Formula  System  Functional  Remark  Result
an O vacancy near the interface of SiO2 on Si0.5Ge0.5(001) strained to Si  0.9 Å into the Si0.5Ge0.5 from interface 1, total charge 0, reaction: Si-Si + H2O → Si-OH + H-Si  HSE06 + transition-state theory with a kT/h prefactor  one path at one site in one model; the bonds that change differ from those named; the reactants have a lower arrangement; not checked against measurements  common logarithm of the forward rate coefficient in s⁻¹, with zero-point correction, at 125 °C 9.8; common logarithm of the forward rate coefficient in s⁻¹, with zero-point correction, at 400 °C 11.3
m-HfO₂(1̄11) fluorinated to 18.3 F per nm²  ligand transfer F* + HBr → Br* + HF, which hands Br to a top Hf atom (originally bonded to 5 F and 3 O), 1.31 nm^2 surface supercell  r2SCAN+rVV10  not checked against measurements; a surface atom is also pulled from its site; other bonds change too; the product has a lower form; the starting site has a lower form; the surface is metastable, as it has a lower form  ΔE_rxn (separated reactants → separated products) 1.14 eV; reaction energy of the product desorption step 1.06 eV
Al(CH₃)₂Cl on Al/Ir-terminated IrAl(110) in the presence of preadsorbed PF₃ (2.9 × 10¹⁴ cm⁻²)  cell cross-section 1.02 nm^2  RPBE//rev-vdW-DF2  the same calculation in rev-vdW-DF2 missed its lab check on clean surfaces; a bond is so stretched that an adsorbate may be little more than its pieces; it may split as it lands  adsorption energy, with more negative values meaning stronger binding -0.02 eV; coverage-induced change in adsorption energy from the clean surface (positive if weaker) 0.84 eV
Si-I  Pt_Si–S_Si complex, charge -2, C1 symmetry, local vibrational mode: the highest of 2, an asymmetric Si-S-Si stretch  PBEsol at r2SCAN's lattice  -  harmonic mode frequency ω (64-site supercell, Brillouin zone sampled at one point) 564 1/cm